DFT results

At the HSE06 level, HfSb2 in Pnnm (r2SCAN structure, axes c < a < b) shows a Sharvin conductance per unit area through the (111) plane of 0.0837 ×10¹⁵ S/m².
At the DD-RSH-CAM level, interstitial Cl in rutile SnO2 (remark: a lower state may be missing; the host's gap may be too wide; this method missed its lab check) shows a transition level ε(+3/+1) measured from the VBM of 1.87 eV and a transition level ε(+3/+1) measured down from the CBM of 2.27 eV.
At the r²SCAN-D4//PBE0-D3(BJ) level, the gas-phase reaction HfCl3(OiPr) → HfCl2(OiPr) + Cl (remark: not checked against measurements) shows a bond dissociation enthalpy (BDE) at 298 K of 511.0 kJ/mol.
At the a collision-limit estimate on ωB97M-V//PBE0-D3(BJ) with Lindemann falloff level, the gas-phase reaction OCHCHCO → CHCHO + CO (remark: not checked against measurements; a species has a lower, rearranged form; the products need a change of spin) shows an upper-limit log10 k (k in s⁻¹) at 300 °C with 100 Pa of N2 as bath gas of -12.4.
At the r²SCAN on r²SCAN+rVV10 geometries level, a Cl atom (bonded to Al; one of 3 alike) of intact adsorbed AlCl3 on Si(100)-(2×1) slab with one NH2 at the same end of every dimer in a row and one H at the opposite end (0.85 nm⁻² coverage) shows a Bader charge on Cl in the ground state of -0.81 e, a q_Bader(Cl) with the core hole (hole charge included) of 0.01 e, an adsorbate Bader electron gain in the core-hole state (overstates charge transfer) of 0.10 and a highest minus lowest initial-state Cl 2p3/2 core-level shift (CLS) among like atoms of 0.34 eV.
At the CCSD(T)//ωB97X-D3(BJ) level, gaseous SiH2(OSiMe3) (name: dihydrido(trimethylsiloxo)silicon) (remark: not checked against measurements) shows an IP_vert of 7.86 eV, an adiabatic ionization energy (AIE) of 6.67 eV, a vertical EA of 0.59 eV, an AEA of 1.34 eV and an anion vertical electron detachment energy (VEDE) of 2.11 eV.
According to LAK + defect scattering theory, Al-site Ta in RuAl in Pm-3m, #221 (remark: not checked against measurements) has a residual resistivity per atomic percent in the dilute limit of 3.83 μΩ cm per at.%.
At the RPBE on r²SCAN geometries level, one impact of a neutral 35 eV Ar atom on free sheet of graphene (incident along the normal, on a line that passes 1.10 Å from C at the top and 1.11 Å from C at the top, slab at 0 K, at the moment of the greatest force on the projectile) (remark: not checked against measurements; one trajectory, not a mean) shows a P.E. w.r.t. the resting slab and a non-interacting projectile of 17.96 eV.
According to RPBE//rev-vdW-DF2, ScI3 in R-3, #148 (remark: not checked against measurements) has a ΔGf(200 °C) from Sc(s) and I2(g, 1 bar), harmonic approximation of -0.959 eV/atom, a ΔGf(300 °C) from Sc(s) and I2(g, 1 bar), harmonic approximation of -0.901 eV/atom and a ΔGf(400 °C) from Sc(s) and I2(g, 1 bar), harmonic approximation of -0.844 eV/atom.
At the PBEsol level, Sc-doped polar orthorhombic HfO2 (Pca2₁) with Sc on 6.25% of cation sites and charge-compensating vacancies on 1.56% of O sites ((111) thin film under +3% biaxial strain, one quasirandom Hf30Sc2O63 supercell) (remark: not checked against measurements) shows an εr^S (static, mean) of 28.9, a static dielectric constant normal to the film at fixed strain of 26.3, a mean high-frequency relative permittivity of 5.07, a static dielectric tensor component ε11 at fixed strain, with 1 along the long axis a of 21.8, a static dielectric constant along b at fixed strain of 30.4 and a clamped static relative permittivity along the polar axis c of 34.4.
At the ωB97X-D3(BJ) level, gaseous N2F2⁻ (doublet, in loosely held pieces, anion of: difluorodiazene) shows a zero-point vibrational energy of 0.202 eV.
At the PBEsol ΔSCF on r²SCAN+rVV10 geometries level, a surface O atom (bonded to H and 2 Hf; accepting an H bond from O, donating an H bond to O; 0.2 Å below the adsorbate-free surface's top heavy atom) beside reacted acetic acid (split into C2H3O2 (on Hf) and H (on O)) on hydroxylated monoclinic HfO2(001), with 7.6 bridging OH per nm² (coverage 0.95 per nm²) (remark: its lab check passed, but had no case like this; other products may be lower) shows an O 1s binding energy (referenced to the vacuum level of the adsorbate-free surface, calibrated to one measured line) of 536.46 eV and an O 1s binding energy shift relative to the substrate peak of 1.05 eV.
According to HSE06, Ge on In's site next to N on O's site in bixbyite In2O3 in Ia-3 (charge +1, spin 1/2, on the In site with 6 O at a mean 2.18 Å, about C1 symmetry, nucleus: In with 5 O at 2.14 to 2.22 Å and 1 N at 2.21 Å, 2.21 Å from the atom with the most spin) (remark: this charge is never the stable one) has a CQ(¹¹⁵In) of 132 MHz, a nuclear quadrupole coupling asymmetry η of 0.75, a local spin population from Voronoi analysis of -0.006 electrons, a s-projected spin magnetization within the atom's PAW sphere of -0.006 electrons, a p-orbital spin population in the atom's PAW sphere of -0.005 electrons and a Nd↑ − Nd↓ in the atom's PAW sphere of 0.001 electrons.
At the r2SCAN level, Bi-doped polar orthorhombic Hf0.5Zr0.5O2 (Pca2₁) with Bi on 18.8% of cation sites and charge-compensating vacancies on 4.69% of O sites (unstressed, one Hf13Zr13Bi6O61 special quasi-random structure, single-domain, long axis labelled 1, positive 3 along the polarization relative to the fluorite parent phase) (remark: not checked against measurements) shows a piezoelectric modulus e33 of -0.10 C/m2, a piezoelectric modulus e31 of -0.86 C/m2, a piezoelectric modulus e32 of -1.90 C/m2, a piezoelectric modulus e15 of -0.12 C/m2 and a piezoelectric modulus e24 of 0.56 C/m2.
According to r²SCAN+rVV10, the reaction OH(surface) + 1/2 Cl2(g) → Cl(surface) + 1/2 O2(g) + 1/2 H2(g) on rearranged configuration of the OH-covered amorphous Al2O3 surface after exchange of 1.8 OH groups per nm² for Cl (1.11 nm² surface cell) (remark: not checked against measurements; a rebuilt layer, which a real surface needn't reach; one patch of a glass that a learned potential made) has a mean ΔE_rxn from zero up to this coverage of 1.30 eV.
At the optB88-vdW//rev-vdW-DF2 level, the reaction 2 NiCp(NO)(g) + SiCl4(g) + 8 H2(g) → Ni2Si(s) + 2 CpH(g) + 4 HCl(g) + 2 NH3(g) + 2 H2O(g) (remark: this method missed its lab check, putting depositions too far uphill) shows a reaction energy (electronic) of -4.64 eV, a ΔG at 200 °C with each gas at 1 bar of -3.68 eV, a ΔG at 300 °C with each gas at 1 bar of -3.70 eV and a ΔG at 400 °C with each gas at 1 bar of -3.70 eV.